According to a mean-field microkinetic model on RPBE//rev-vdW-DF2 (worse than guessing on published processes), thermal-mode ALD Ru on Ru(10-15) (precursor: Ru(Me-amd)2(CO)₂, co-reactant: B₂H₆) (doses: 10 Pa for 2 s then 100 Pa for 10 s, with 5 s purges, Me-amd: N,N'-dimethylacetamidinate) (remark: this model missed its lab check; every site acts as a step edge in the model; the precursor already loosens a ligand as it lands; the model has no sink for the precursor's carbon, so any that stays limits growth; saturation is unsure, as dense layers rebuild the surface; unlimited, CVD-like growth from an endless supply of gas, with solid B favoured; not yet steady) has a net number of Ru atoms deposited per unit area per cycle at 200 °C of 2.6 atoms/nm² and a net number of Ru atoms deposited per unit area per cycle at 400 °C of 0.28 atoms/nm².